First-principles data

Ba2Co4O11Tb2 (No. 3) by r²SCAN+U -> net magnetic moment excluding 4f moments 1.19 μB per formula unit, μ₀M (excl. 4f moments) 0.061 T, percent spin polarization at the Fermi level excluding 4f moments -6
Co2Nd5O12 (No. 1) by r²SCAN+U -> net magnetic moment excluding 4f moments 0.00 μB per formula unit
CrHoO4 (No. 98) by r²SCAN+U -> net magnetic moment excluding 4f moments 1 μB per formula unit, μ₀M (excl. 4f moments) 0.15 T
CoGe2Tm2 (No. 12) by DFT-r2SCAN -> net magnetic moment excluding 4f moments 0.00 μB per formula unit